Calculated properties

Within RPBE, a single Ir adatom at a B step (with a triangular microfacet), with Bi in every second site of its edge, of Ir(111) (remark: the same calculation in r2SCAN+rVV10 missed its lab check on metal adatoms; the adatom is metastable, as it's lower once it enters or rearranges the surface; the added element's arrangement is assumed) is found to have an adsorption energy at the step foot, relative to the free atom (negative = bound) of -5.298 eV. Within r²SCAN+rVV10, a single Ru adatom at an A step (with a square microfacet) of Rh(111) (remark: this method missed its lab check on metal adatoms; functionals disagree on its spin; the slab's magnetism may be an artefact) is found to have an adsorption energy at the step foot, relative to the free atom (negative = bound) of -5.868 eV. Within DFT (PBEsol), a single Ru adatom at an A step (with a square microfacet), with Mg in every third site of its edge, of Ru(0001) (remark: the same calculation in r2SCAN+rVV10 missed its lab check on metal adatoms; the adatom is metastable, as it's lower once it enters or rearranges the surface; the added element's arrangement is assumed) is found to have an adsorption energy at the step foot, relative to the free atom (negative = bound) of -7.446 eV. a single Au adatom at a densely packed step edge of Cu(100) was studied in DFT (PBEsol) (remark: the same calculation in r2SCAN+rVV10 missed its lab check on metal adatoms), where its adsorption energy at the step foot, relative to the free atom (negative = bound) equals -4.022 eV.